Formula; Symmetry; System; Method; Remark; Formation energy from the elements [eV per atom]
Al2CoFeIr2Mn2; P-4m2; -; r²SCAN; doubtful: the cell's symmetry or starting geometry may have kept it from a lower structure; -0.50
AgGaSSe; P-4m2; 2/2 superlattice; SevenNet-0+D3(BJ) (machine-learned potential); -; -0.48